Compound, Case, Functional, Remark, Log10 of the zero-point-corrected reverse rate per second (at 125 °C), Log10 of the zero-point-corrected reverse rate per second (at 400 °C)
Si dangling bond (backed by two Si and one O) near the interface of SiO2 on Si(001) (model 3), "0.7 Å into the Si from interface 2, total charge +1, reaction: Si-H → bare Si + H in a nearby bond", HISS + transition-state theory with a kT/h prefactor, one path at one site in one model; the same calculation in HSE06 missed its lab check, 2.6, 7.0